DFT results

DFT-r2SCAN predicts that tetragonal GeSi5W3 (space group #107) has a density of 10.31 g/cm³, an energy above competing phases of 33 meV/atom, a cohesive energy of 5.91 eV/atom and a states at Fermi level of 0.07 per eV per atom. DFT-r2SCAN predicts that tetragonal CsMg2Si2 (space group #139) has a density of 3.09 g/cm³, an energy above competing phases of 199 meV/atom, a cohesive energy of 2.68 eV/atom and a states at Fermi level of 0.52 per eV per atom. r2SCAN+rVV10 predicts that trigonal As4Ca3Li2Zn2 (space group #164) has a density of 4.17 g/cm³, an energy above competing phases of 26 meV/atom and a cohesive energy of 3.33 eV/atom. DFT-r2SCAN gives orthorhombic GaLi7Rh2 (space group #74) a density of 3.76 g/cm³, a cohesive energy of 2.67 eV/atom and a states at Fermi level of 0.37 per eV per atom.